Task: estimate the r²SCAN result for AlCu₂InS₃Se (P1, triclinic).
Answer: theoretical density 4.49 g/cm^3, energy above the lowest-energy combination of other phases 25 meV atom⁻¹ and cohesive energy 3.91 eV/atom

Q: What does r²SCAN give for Ti12Ga8PN3 (R32) (no spin)?
A: The theoretical density is 5.95 g/cm^3, the cohesive energy is 4.97 eV/atom and the density of states at the Fermi energy is 0.656 per eV per atom.

Task: estimate the r²SCAN result for LaLi₃Sb₂ (P-3m1, trigonal).
Answer: theoretical density 4.79 g/cm^3, energy above the lowest-energy combination of other phases -29 meV atom⁻¹ and cohesive energy 3.32 eV/atom

Task: estimate the r²SCAN+rVV10 result for La₄RhTe₃ (P2/c, monoclinic).
Answer: theoretical density 6.62 g/cm^3, energy above the lowest-energy combination of other phases 31 meV atom⁻¹, cohesive energy 5.33 eV/atom and density of states at the Fermi energy 0.58 per eV per atom

Q: What does r²SCAN give for VNi15Al4 (R-3m)?
A: The theoretical density is 7.91 g/cm^3, the energy above the lowest-energy combination of other phases is 3 meV atom⁻¹, the cohesive energy is 4.83 eV/atom and the density of states at the Fermi energy is 0.63 per eV per atom.

Q: What does r²SCAN+D4 give for YO(NO3) (Pcca)?
A: The theoretical density is 4.02 g/cm^3 and the energy above the lowest-energy combination of other phases is -18 meV atom⁻¹.

Task: estimate the r²SCAN+rVV10 result for NiCd4Zn3Sn8Sb16 (I-4).
Answer: theoretical density 5.79 g/cm^3, energy above the lowest-energy combination of other phases 38 meV atom⁻¹, cohesive energy 2.78 eV/atom and density of states at the Fermi energy 0.16 per eV per atom

Task: estimate the r²SCAN result for CuGePS (R3m, rhombohedral).
Answer: theoretical density 4.42 g/cm^3, energy above the lowest-energy combination of other phases -13 meV atom⁻¹, cohesive energy 3.82 eV/atom and density of states at the Fermi energy 0.02 per eV per atom

Task: estimate the r²SCAN+rVV10 result for Bi₃Mg₂Sr₂ (C2/m, monoclinic).
Answer: theoretical density 6.16 g/cm^3, energy above the lowest-energy combination of other phases 14 meV atom⁻¹ and cohesive energy 2.98 eV/atom

Q: What does r²SCAN give for Y₂Si₂O₇ (YPS) (P2₁/c, monoclinic)?
A: The theoretical density is 4.01 g/cm^3, the energy above the lowest-energy combination of other phases is 15 meV atom⁻¹ and the cohesive energy is 6.90 eV/atom.
As measured, Y2Si2O7 (keiviite, monoclinic, thortveitite group, C2/m) has a density of 4.05 g/cm³.

Task: estimate the r²SCAN+rVV10 result for O₆Sc₃Y (P2₁/m, monoclinic).
Answer: theoretical density 4.65 g/cm^3, energy above the lowest-energy combination of other phases 29 meV atom⁻¹ and cohesive energy 7.30 eV/atom

Q: What does r²SCAN+rVV10 give for BiBr₅Ca₄ (C2/m, monoclinic)?
A: The theoretical density is 3.87 g/cm^3, the energy above the lowest-energy combination of other phases is 29 meV atom⁻¹ and the cohesive energy is 3.86 eV/atom.

Q: What does r²SCAN+rVV10 give for BaZnO₂ (barium zinc oxide) (P3₁21, trigonal)?
A: The theoretical density is 5.88 g/cm^3, the energy above the lowest-energy combination of other phases is 7 meV atom⁻¹ and the cohesive energy is 4.71 eV/atom.

Task: estimate the r²SCAN+rVV10 result for ordered Hf₀.₅Zr₁.₅N (R-3m, rhombohedral).
Answer: theoretical density 8.35 g/cm^3, energy above the lowest-energy combination of other phases 95 meV atom⁻¹, cohesive energy 7.04 eV/atom and density of states at the Fermi energy 0.73 per eV per atom

Q: What does r²SCAN give for B₂Mo₃ (P4/mbm, tetragonal)?
A: The theoretical density is 9.05 g/cm^3, the energy above the lowest-energy combination of other phases is 21 meV atom⁻¹, the cohesive energy is 6.25 eV/atom and the density of states at the Fermi energy is 0.47 per eV per atom.
In experiments on B2Mo3 (P4/mbm), the density is 9.07 g/cm³ (tetragonal, theoretical density).

Task: estimate the r²SCAN result for AlGeTe3 (P-31m).
Answer: theoretical density 5.11 g/cm^3, energy above the lowest-energy combination of other phases 5 meV atom⁻¹ and cohesive energy 3.16 eV/atom

Q: What does r²SCAN give for CsCl-type cobalt monosilicide (Pm-3m, cubic)?
A: The theoretical density is 6.85 g/cm^3, the energy above the lowest-energy combination of other phases is 154 meV atom⁻¹, the cohesive energy is 5.02 eV/atom and the density of states at the Fermi energy is 0.29 per eV per atom.
Experimentally, CoSi (B20, P213) has a density of 6.5 g/cm³.

Q: What does r²SCAN give for Cu₃S₂TaTe₂ (Cmm2, orthorhombic)?
A: The theoretical density is 6.09 g/cm^3, the energy above the lowest-energy combination of other phases is 5 meV atom⁻¹ and the cohesive energy is 4.28 eV/atom.

Q: What does r²SCAN+rVV10 give for IORb₄ (Cmcm, orthorhombic)?
A: The theoretical density is 3.10 g/cm^3, the energy above the lowest-energy combination of other phases is 27 meV atom⁻¹, the cohesive energy is 2.41 eV/atom and the density of states at the Fermi energy is 0.19 per eV per atom.

Task: estimate the r²SCAN result for PS₂₄Ti₄₈ (P2/m, monoclinic) (nonmagnetic calculation).
Answer: theoretical density 4.82 g/cm^3, cohesive energy 5.30 eV/atom and density of states at the Fermi energy 0.59 per eV per atom

Task: estimate the r²SCAN result for In₂Se₂Te (I4₁md, tetragonal).
Answer: theoretical density 4.85 g/cm^3, energy above the lowest-energy combination of other phases -7 meV atom⁻¹ and cohesive energy 3.04 eV/atom

Q: What does r²SCAN+rVV10 give for BiSiTe₃ (P-31m, trigonal)?
A: The theoretical density is 6.12 g/cm^3, the energy above the lowest-energy combination of other phases is -38 meV atom⁻¹ and the cohesive energy is 3.19 eV/atom.

Task: estimate the r²SCAN result for B₆Nb₅ (Cmmm, orthorhombic).
Answer: theoretical density 7.40 g/cm^3, energy above the lowest-energy combination of other phases 0 meV atom⁻¹, cohesive energy 7.14 eV/atom and density of states at the Fermi energy 0.27 per eV per atom

Q: What does r²SCAN+rVV10 give for Gd₂Os (Pnma, orthorhombic)?
A: The theoretical density is 11.69 g/cm^3, the energy above the lowest-energy combination of other phases is 60 meV atom⁻¹, the cohesive energy is 5.84 eV/atom and the density of states at the Fermi energy is 0.70 per eV per atom.

Q: What does r²SCAN+rVV10 give for NiSb7As24Te48 (P1)?
A: The theoretical density is 5.94 g/cm^3, the energy above the lowest-energy combination of other phases is 35 meV atom⁻¹, the cohesive energy is 2.74 eV/atom and the density of states at the Fermi energy is 0.00 per eV per atom.

Task: estimate the GGA-PBEsol result for B₆Ni₁₂Sc (Cmc2₁, orthorhombic).
Answer: theoretical density 7.36 g/cm^3, energy above the lowest-energy combination of other phases 31 meV atom⁻¹ and density of states at the Fermi energy 0.47 per eV per atom

Task: estimate the r²SCAN+rVV10 result for W₂N₃ (ditungsten trinitride) (P6₃/mmc, hexagonal).
Answer: theoretical density 12.23 g/cm^3, energy above the lowest-energy combination of other phases 381 meV atom⁻¹, cohesive energy 6.46 eV/atom and density of states at the Fermi energy 0.37 per eV per atom

Task: estimate the r²SCAN result for N₃₆NbW₁₇Zn₁₈ (P-6m2, hexagonal).
Answer: theoretical density 11.46 g/cm^3, energy above the lowest-energy combination of other phases 41 meV atom⁻¹, cohesive energy 5.16 eV/atom and density of states at the Fermi energy 0.04 per eV per atom

Task: estimate the r²SCAN+U+rVV10 result for rutile titanium(IV) oxide (P4₂/mnm, tetragonal).
Answer: theoretical density 4.26 g/cm^3
As measured, it has a density of 4.17 g/cm³ (rutile).

Task: estimate the r²SCAN result for CdZr₂ (I4/mmm, tetragonal).
Answer: theoretical density 7.34 g/cm^3, energy above the lowest-energy combination of other phases -6 meV atom⁻¹, cohesive energy 4.28 eV/atom and density of states at the Fermi energy 0.87 per eV per atom

Task: estimate the r²SCAN result for Bi7TaSi8O28 (P1).
Answer: theoretical density 6.33 g/cm^3, energy above the lowest-energy combination of other phases 98 meV atom⁻¹ and cohesive energy 5.51 eV/atom

Task: estimate the r²SCAN result for RhSr₂Zn (P2₁/m, monoclinic).
Answer: theoretical density 5.04 g/cm^3, energy above the lowest-energy combination of other phases 36 meV atom⁻¹, cohesive energy 2.96 eV/atom and density of states at the Fermi energy 0.41 per eV per atom